compound; case; functional; remark; result
Ru(0001) (clean surface); "reaction Ru(EtCp)2 → C14H17Ru* + H* (by C-H scission; Ru(EtCp)2 = bis(ethylcyclopentadienyl)ruthenium) at a full inhibitor layer of (3-aminopropyl)triethoxysilane (bound by APTES → SiC9H22NO3* + ½ H2; 1.3 per nm²), less one molecule per cell,, 10 Pa gas pressure, 1.57 nm² cell"; transition-state theory on rev-vdW-DF2//r²SCAN+rVV10; "not checked against measurements; a higher saddle may lie on the way; assumes that the H is carried off; with estimated vibrations"; "log10 of the net rate per site in s⁻¹, ignoring competing reactions (150 °C) 4.2; log10 of the net rate per site in s⁻¹, ignoring competing reactions (250 °C) 4.1; log10 of the net rate per site in s⁻¹, ignoring competing reactions (350 °C) 4.1"
amorphous TiO2 with 4.1 OH per nm², carrying the product of O-H* + RuCpEt(CO)2 → O-Ru(C5H5)(CO)2* + C2H6; reaction Ru(C5H5)(CO)2* + H2 → RuH(C5H5)(CO)2* + H* (with that H on an atom that held the fragment), 1.46 nm² cell; rev-vdW-DF2//r²SCAN+rVV10; "not checked against measurements; one patch of a glass that a learned potential made"; "activation barrier (from the adsorbed state) 1.29 eV; transition-state energy (relative to the separated reactants) 1.21 eV"
Si(110), with one H on each top Si atom; reaction Ru(tmm)(CO)3 → Ru(tmm)(CO)2* + CO (Ru(tmm)(CO)3 = tricarbonyl(trimethylenemethane)ruthenium), 1.25 nm² cell, gas at 10 Pa; transition-state theory on HSE06-D3(BJ)//r²SCAN+rVV10; r2SCAN+rVV10 missed its lab check on sticking probabilities; "Arrhenius activation energy of the reaction from the adsorbed state (250 °C) 1.76 eV; log10 of the rate constant of the reaction from the adsorbed state in s⁻¹ (250 °C) -3.9; log10 of the reverse rate constant in s⁻¹ (250 °C) 1.9; log10 of the reaction probability per collision (250 °C) -17.4"
bare Mo(110); "reaction MoO2Cl2 → MoO2Cl* + Cl* at a full inhibitor layer of pinacolborane (bound by HBpin → BC6H12O2* + ½ H2; 2.6 per nm²), less one molecule per cell,, 1.54 nm² cell"; r²SCAN+rVV10; not checked against measurements; reaction energy (from the separated reactants to the adsorbed products) -5.68 eV
native oxide of molybdenum, modeled as amorphous MoO3 with 4.1 OH per nm²; "reaction Ru(EtCp)2 → C14H17Ru* + H* (by C-H scission, and then H2O leaves to the gas; Ru(EtCp)2 = bis(ethylcyclopentadienyl)ruthenium) at a full inhibitor layer of 3-hexyne (bound by hexyne + H* → C6H11*; 2.7 per nm²), less one molecule per cell,, 1.46 nm² surface unit cell"; optB88-vdW//r²SCAN+rVV10; "not checked against measurements; one patch of a glass that a learned potential made"; "reaction energy (from the separated reactants to the adsorbed products) -0.45 eV; reaction energy (from the separated reactants to the separated products) 0.41 eV"
amorphous SiO2 surface with an OH density of 4.1 nm⁻²; reaction O-H* + Mn(EtCp)2 → O-Mn(EtCp)* + EtCpH (Mn(EtCp)2 = bis(ethylcyclopentadienyl)manganese), 1.45 nm² surface unit cell; ωB97M-V//r²SCAN+rVV10; "r2SCAN+rVV10 missed its lab check on barriers; one patch of a glass that a learned potential made; the gas's spin state is unsure; the slab has a lower form"; transition-state energy (relative to the separated reactants) -0.75 eV
amorphous HfO2 surface with an OH density of 6.7 nm⁻²; "reaction Hf(NMe2)4 → HfC8H24N4(H)* (in which the surface's O-H bond parts, with what it took from the surface in brackets; Hf(NMe2)4 = tetrakis(dimethylamido)hafnium) at a full inhibitor layer of imidazole (bound by imidazole + OH* → C3H3N2* + H2O; 3.3 per nm²), less one molecule per cell,, 1.19 nm² surface unit cell"; rev-vdW-DF2//r²SCAN+rVV10; "not checked against measurements; from a constrained structure, not a true saddle; one patch of a glass that a learned potential made"; transition-state energy (relative to the separated reactants) -1.38 eV
SiC (4H polytype, (0001) surface, one OH bound to each top Si); "reaction Ru(PhEt)(Et-chd) → Ru(PhEt)* + Et-chd (with further changes of bonds; Ru(PhEt)(Et-chd) = (1-ethyl-1,4-cyclohexadiene)(ethylbenzene)ruthenium), 0.98 nm² surface unit cell"; optB88-vdW//r²SCAN+rVV10; "r2SCAN+rVV10 missed its lab check on barriers; a lower path may exist; from a constrained structure, not a true saddle; on the hexagonally stacked one of this polytype's two terraces"; transition-state energy (relative to the separated reactants) 1.48 eV
pristine TiN(100); "reaction Ru(tmm)(CO)3 → Ru(tmm)(CO)2* + CO* (Ru(tmm)(CO)3 = tricarbonyl(trimethylenemethane)ruthenium) at a full inhibitor layer of iodoethane (bound by EtI → C2H5* + I*; 1.7 per nm²), less one molecule per cell,, 1.78 nm² surface unit cell"; r²SCAN+rVV10; "an unconfirmed saddle; its electronic state is in doubt"; "Bader charge of the reacting Ti atom at the transition state 1.88 e; Bader charge of the reacting Ru atom at the transition state 0.75 e; Bader charge of the reacting C atom at the transition state 0.78 e"
Cu2O(100) surface bearing 5.6 bridging OH groups per nm², representing the native oxide of copper; "bis(ethylcyclopentadienyl)ruthenium adsorbed on a full inhibitor layer of 3-hexyne (bound by hexyne + H* → C6H11*; 2.8 per nm²), 1.43 nm² surface unit cell"; r²SCAN+rVV10; not checked against measurements; molecular adsorption energy (negative if bound) -0.77 eV
W(110) (clean surface); "Si2Cl6 adsorbed on a full inhibitor layer of butanethiol (bound by BuSH → C4H9S* + ½ H2; 6.1 per nm²), 1.48 nm² surface unit cell"; r²SCAN+rVV10; not checked against measurements; molecular adsorption energy (negative if bound) -0.33 eV
amorphous WO3 with 4.1 OH per nm² (a model of tungsten's native oxide); "reaction C2H3O2* + H2 → AcOH + H* at a full inhibitor layer of acetic acid (bound by AcOH + OH* → C2H3O2* + H2O; 3.4 per nm²), 1.46 nm² cell, gas at 10 Pa"; transition-state theory on HSE06-D3(BJ)//r²SCAN+rVV10; "r2SCAN+rVV10 missed its lab check on layers' densities and losses; from a constrained structure, not a true saddle; one patch of a glass that a learned potential made; the reference surface relaxed to a lower form; with estimated vibrations"; "Arrhenius activation energy of the reaction from the adsorbed state (250 °C) 0.99 eV; log10 of the rate constant of the reaction from the adsorbed state in s⁻¹ (250 °C) 2.1; log10 of the reaction probability per collision (250 °C) -10.3"
amorphous Al2O3 with 7.2 OH per nm²; reaction GeCl4 → GeCl3* + Cl* (with one of the surface's OH pulled off it and onto the Ge, so that the unit has no bond to the surface), 1.11 nm² cell, gas at 10 Pa; transition-state theory on r²SCAN+rVV10; "this method missed its lab check on sticking probabilities; a lower path may exist; includes a surface proton's move; one patch of a glass that a learned potential made; the saddle may be that of another motion; the slab has a lower form; with estimated vibrations"; "log10 of the prefactor of the reaction from the adsorbed state in s⁻¹ (250 °C) 12.5; log10 of the rate constant of the reaction from the adsorbed state in s⁻¹ (250 °C) 4.8"
hydroxylated hexagonal La2O3(0001) (10.0 OH/nm²); reaction Hf(NMe2)4 → Hf(NMe2)3* + NMe2* (Hf(NMe2)4 = tetrakis(dimethylamido)hafnium), 1.20 nm² surface unit cell; ωB97M-V//r²SCAN+rVV10; "r2SCAN+rVV10 missed its lab check on barriers; a lower path may exist; includes a rearrangement of the surface; the slab has a lower form; the surface has many forms, and lower ones may exist"; activation barrier (from the adsorbed state) 1.46 eV
(0001)-oriented wurtzite ZnO with a hydroxyl-terminated surface carrying 5.6 bridged OH groups/nm²; reaction MoF6 → MoF5* + F*, 1.08 nm² surface unit cell; r²SCAN+rVV10; "other bonds change too; the polar slab has an unscreened field"; "Mo-O distance at the transition state (a bond that the reaction forms) 1.72 Å; F-Zn distance at the transition state (a bond that the reaction forms) 2.08 Å; Mo-F distance at the transition state (a bond that the reaction breaks) 2.85 Å; lower bound on the transition state's imaginary frequency 83 cm-1"
Cu(111) (clean surface); "reaction Hf(NMe2)4 → C8H23HfN4* + H* (by C-H scission; Hf(NMe2)4 = tetrakis(dimethylamido)hafnium) at a full inhibitor layer of butanoic acid (bound by nPrCOOH → C4H7O2* + ½ H2; 6.1 per nm²), less one molecule per cell,, 10 Pa gas pressure, 1.48 nm² cell"; transition-state theory on r²SCAN+rVV10; "not checked against measurements; an unconfirmed saddle; the inhibitors move aside, over an unknown barrier; with estimated vibrations"; "Arrhenius activation energy of the reaction from the adsorbed state (250 °C) 2.26 eV; log10 of the prefactor of the reaction from the adsorbed state in s⁻¹ (250 °C) 9.9; log10 of the rate constant of the reaction from the adsorbed state in s⁻¹ (250 °C) -11.9; log10 of the reaction probability per collision (250 °C) -26.1"